Computed values

We ran r2SCAN on tetragonal Ru$_{3}$CoNiGa$_{5}$ [P4mm] (under an applied pressure of 8 GPa) and found that its volume is 12 Å³ per atom. We ran r2SCAN on BaSiBr6 [Fm-3m] (remark: doubtful) and found that its hole mass (harmonic mean over directions) is 2.073 m_e. When rhombohedral AgNCO [R3m] (fixed NaNCO cell) is calculated with vdW-DF-cx, the mean electron effective mass is 0.65 electron masses. We ran PET-OMat-S (machine-learned potential) on tetragonal IrCo$_{4}$ [I4/m] (remark: without LO-TO splitting) and found that its highest zone-center phonon frequency is 227 cm⁻¹. When orthorhombic ordered MnPd$_{2}$Si$_{0.5}$Ge$_{0.5}$ [Amm2] (opposite spins on successive (100) layers) is calculated with MS-B86bl, the net magnetic moment is 0.0 μB per atom. We ran PET-OMAD-S+D3(BJ) (machine-learned potential) on rhombohedral C$_{4}$Cl$_{3}$CoO$_{4}$Ge [R3] and found that its elastic constant C44 is 3.50 GPa and its Poisson's ratio (Hill average) is 0.303. When tetragonal ZrOS [P4/nmm] (fixed UOS cell) is calculated with PBEsol, the elastic constant C33 is 100.1 GPa, the elastic constant C44 is 49.26 GPa, the Poisson's ratio (Hill average) is 0.260, the longitudinal speed of sound in a polycrystal is 5.478 km/s, the transverse speed of sound in a polycrystal is 3.122 km/s and the elastic Debye temperature is 414.9 K. We ran PBEsol on orthorhombic EuSe$_{2}$ [Immm] and found that its density is 6.676 g/cm³, its mean distance to the nearest neighbour is 2.712 Å, its lattice constant a is 4.137 Å, its lattice constant b is 5.711 Å, its lattice constant c is 13.05 Å and its shortest distance from Eu to another atom is 2.879 Å. We ran Stillinger-Weber (force field) on a sheet of ordered W$_{0.5}$Mo$_{0.5}$S$_{1.5}$Te$_{0.5}$ (isotropic in-plane strain of +1.6%) and found that its energy relative to the unstrained cell is 5.886 meV/atom and its mean in-plane stress, positive in tension is 1.878 N/m. We ran evGW0@r²SCAN on tetragonal ordered GaAs$_{0.4}$Sb$_{0.6}$ [I-4m2] (+2.4% [110] uniaxial strain) and found that its calculated smallest direct gap is 0.823 eV. We ran PBEsol on tetragonal Pt$_{4}$Ni$_{5}$ [I4/mmm] and found that its density of states within about 0.2 eV of the Fermi level is 1.672 states/eV per atom, its spin polarisation near the Fermi level is -50.98 % and its largest spin moment on one atom is 0.731 μB. We ran PBEsol on rhombohedral ordered Hf$_{0.5}$Ti$_{0.5}$NiSi [R3m] ((0001) plane strained biaxially by -1.5%, remaining dimensions unchanged) and found that its calculated smallest direct gap is 0.994 eV.